Simulation summary

crystal  symmetry  system  measured  method  remark  EA [eV]
tetragonal Pb4CdTe5  I4/m  (110) facet, 7.1-Å-thick slab  -  DFT-HSE06  -  3.24
monoclinic ordered GeS0.5Se0.5  P21/m  atomically thin sheet, number of layers: 2  -  DFT-PBE  -  3.47
Sb6SSe4Te4  -  Si substituting for Sb (site 3 of 4) in a sheet, 5.56% Si  -  DFT-HSE06  doubtful  4.72
trigonal TiGeCSi  P3m1  (11-20) facet, 7.3-Å-thick slab  -  DFT-PBE  -  4.05
BN  P-6m2  sheet, 3 layers  BN (cubic, F-43m): electron affinity = -0.3 eV  r²SCAN+rVV10  -  1.05
β-platinum(II) iodide  P21/c  (001) facet, 10.0-Å-thick slab  -  DFT-PBEsol  -  5.19
monoclinic BiInSb4Te9  Cm  atomically thin sheet, 1-layer  -  PBEsol+D3(BJ)  doubtful  4.43
GeSi3O8  Cmmm  (100) surface, 9.1 Å film  -  DFT-PBE  -  4.87
Sr2PdO3  Immm  (100) surface, 3.6 Å film  -  HSE06@PBE  -  1.16
hexagonal lithium bismuthide  P63/mmc  (0001) facet, 17.0-Å-thick slab  -  RPBE  -  2.27
monoclinic Te5Se  C2  (100) facet, 17.6-Å-thick slab  -  DFT-HSE06  -  4.43
monoclinic ordered SnSe1.25S0.75  Cm  atomically thin sheet, number of layers: 2  -  PBE+D3(BJ)  doubtful  5.26
monoclinic ordered GeS0.2Te0.8  Cm  (010) facet, 6.2-Å-thick slab  -  DFT-PBE  -  4.27
TiSnS4  -  thin film exposing the (110) face, ca. 8 Å thick, in the ordered crystal's own setting, outermost S sites occupied by Te  -  DFT-r2SCAN  -  5.48
Ga6SeS5  -  atomically thin sheet  -  DFT (LDA)  doubtful  3.98
layered hexagonal aluminum nitride  -  (10-10) facet, 8.6-Å-thick slab  AlN (wurtzite, P63mc): electron affinity = 1.9 eV (298 K)  PBE+D3(BJ)  -  3.02